Q: What does HSE06 ΔSCF on r²SCAN geometries give for a Ga atom (neighbours O at 1.89, 1.95, 1.99 and 2.00 Å; H at 1.61 Å; nearest metal Zn at 3.04 Å; 1.61 Å from the defect) at interstitial H (charge -1; as H on metal; nearest metals Ga at 1.6 Å, Ga at 2.7 Å, Zn at 2.7 Å, Zn at 3.0 Å and Zn at 3.3 Å) in non-crystalline In–Ga–Zn oxide with [In]:[Ga]:[Zn] = 1:2:1 (remark: not checked against measurements; a learned potential made the glass; usually not the lowest form at this charge; without the cell's charged background, about 0.2 eV higher per unit of positive charge)?
A: The XPS chemical shift ΔEb of the Ga 2p level relative to its mean in the defect-free film is -0.79 eV.

Q: What does rev-vdW-DF2 give for Al(C2H5)(dmap) adsorbed on Al/Cu-terminated θ-CuAl2(101) (dmap: 1-dimethylamino-2-propoxide)?
A: The minimum adsorbate–surface Al–Cu distance is 2.38 Å, the shortest Al(adsorbate)–Al(surface) bond length is 2.89 Å, the minimum adsorbate–surface O–Al distance is 1.88 Å, the r(Al–C) within the adsorbate is 1.99 Å, the largest C-C bond length inside the adsorbate is 1.53 Å and the r(Al–O) within the adsorbate is 1.90 Å.

Q: What does PBEsol on HSE06 geometries give for Fe on Ga's site next to Li on Ga's site in beta-Ga2O3 [C2/m] (charge -2, spin 5/2, on the Ga site with 6 O at a mean 2.00 Å and the Ga site with 6 O at a mean 2.00 Å, about C1 symmetry, nucleus: Ga with 4 O at 1.79 to 1.88 Å, 3.23 Å from the atom with the most spin) (remark: the isotropic part lacks core polarization)?
A: The isotropic hyperfine parameter a(⁶⁹Ga) is 22.5 MHz and the ⁶⁹Ga anisotropic hyperfine parameter b (A∥ = a + 2b) is 1.46 MHz.

Q: What does r²SCAN+rVV10 give for the reaction Zn-O + NH3 → Zn-NH2 + H-O of one molecule with one Zn-O bond in glassy InGaZnO4 (at one 1.95 Å bond picked for a low transition state and for a low product, with the attacked Zn bonded to 4 O, and the leaving O to 2 Zn, 1 Ga and 1 In at angles of 90°, 104° and 157° to the bond, at the transition state) (remark: a learned potential made the glass; other bonds change too; the attacked bond doesn't fully break; a higher saddle may lie on the way)?
A: The r(Zn_attacked–O_leaving) is 2.13 Å, the separation between the Zn under attack and the incoming molecule's N is 2.19 Å, the interatomic distance between the reacting molecule's N and the migrating H is 2.07 Å and the distance between the leaving O and the transferred H is 0.98 Å.

Q: What does rev-vdW-DF2 give for Hf(CH3)2Cp adsorbed on Hf/N-terminated HfN(100) (remark: this method missed its lab check)?
A: The formation energy, ΔE_form, using solid Hf, CH4 gas and H2 gas as references is 4.10 eV.

Task: estimate the r2SCAN result for an In atom (bonded to 6 O at 2.10 to 2.37 Å) in non-crystalline In–Ga–Zn oxide with [In]:[Ga]:[Zn] = 2:1:3 (quenched, defect-free, sample ID 3) (remark: such values missed their lab check, which had only other elements; a learned potential made the glass; the sign means little, as η is near 1).
Answer: C_Q (e²qQ/h) of ¹¹⁵In 190 MHz and asymmetry parameter of the nuclear quadrupole interaction 0.93

Q: What does PBEsol ΔSCF on r²SCAN+rVV10 geometries give for a C atom (bonded to H, O and 2 C) of intact adsorbed iPrOH on hydroxyl-covered wurtzite-type ZnO(0001) bearing 5.6 bridge-bonded OH groups per square nanometer (adsorbed at an areal density of 0.92/nm²) (remark: not checked against measurements; the slab has an unscreened polarization field; at best metastable, as a reacted form is lower; a bond of the surface opens)?
A: The C 1s BE shift referenced to C bonded to H, O and 2 C in gas-phase iPrOH is -2.25 eV.

Q: What does LAK on r²SCAN geometries give for an O atom (bonded to 1 In, 2 Ga and 1 Zn; to 1 In and 2 Ga without the defect; 3.36 Å from the defect) at an O vacancy (charge +2; the missing O was bonded to 3 Ga; nearest metals Ga at 1.9 Å, Ga at 2.1 Å, Ga at 2.4 Å, Ga at 3.3 Å and Ga at 3.3 Å) in non-crystalline In–Ga–Zn oxide with [In]:[Ga]:[Zn] = 1:3:2 (remark: such values missed their lab check; a learned potential made the glass; includes a lasting rearrangement of the glass)?
A: The C_Q(¹⁷O) is 1.99 MHz.

Q: What does LAK on r²SCAN geometries give for an O atom (bonded to 3 In and 1 Zn; 3.41 Å from the defect) at an O vacancy with one H 2.2 Å away (charge -1; as H on metal; the missing O was bonded to 2 In and 1 Zn; the metals nearest to the vacant site are In at 1.6 Å, In at 1.8 Å, Zn at 2.3 Å, In at 3.2 Å and In at 3.3 Å) in a-In-Zn-O (cation ratio In:Zn = 1:1) (remark: such values missed their lab check; a learned potential made the glass; the structure isn't a minimum in HSE06; it may ionize in a larger cell; metals trap two of the electrons, and in HSE06 such forms are almost never as stable as charge +1; the sign means little, as η is near 1)?
A: The C_Q(¹⁷O) is -1.07 MHz.

Q: What does PBEsol give for the band of the antisymmetric Si-O stretch of O bonded to two Si (one mode per cell) at the reacting site after the step O-SiMe3* + Si2Cl6 → O-Si(SiCl3)Cl2* + SiMe3Cl (earlier: SiMe3(NMe2) binds at O-H and loses NMe2 as HNMe2; SiCl3 = trichlorosilyl) on alpha-cristobalite SiO2 (101) surface carrying 4.9 × 10¹⁴ single silanols/cm² (lateral cell size 1.6 nm²) (remark: the product may have lower forms)?
A: The mean length of the bonds involved in the stretch is 1.626 Å.

Task: estimate the r²SCAN+rVV10 result for an F atom (in F5W; bonded to W, and to La of the surface) of the adsorbed product of the step O-H* + WF6 → O-WF5* + HF on hydroxylated hexagonal La2O3(0001) (10.0 OH/nm²) (adsorbed at an areal density of 0.83/nm²) (remark: one of several forms of this termination; the surface is metastable, as it has a lower form; the product may have lower forms).
Answer: F-W bond distance 2.09 Å, adsorbate–surface F–La bond length 2.52 Å and perpendicular height above the outermost heavy atom of the adsorbate-free substrate 0.4 Å

Task: estimate the HSE06 result for Ag incorporated on the Si sublattice (AgSi) in 3C-SiC (most stable configuration of each charge state) (remark: the spin is unsure; not checked against measurements).
Answer: change in charged-state formation energy at EF = VBM, q = -1, hydrostatic ΔV/V = -1.5% 200 meV, change in charged-state formation energy at EF = VBM, q = -1, hydrostatic ΔV/V = +1.5% -197 meV, E_f(ε) − E_f(0) for charge state q = -1 with EF at the VBM, biaxial strain ε = -2% in the (001) plane, most favorable orientation 127 meV, E_f(ε) − E_f(0) for charge state q = -1 with EF at the VBM, biaxial strain ε = +2% in the (001) plane, most favorable orientation -584 meV, strain-induced shift in formation energy for the lowest-energy defect orientation, uniaxial stress along [110], -1% strain, q = -1, EF = E_VBM -8 meV and strain-induced shift in formation energy for the lowest-energy defect orientation, uniaxial stress along [110], +1% strain, q = -1, EF = E_VBM -188 meV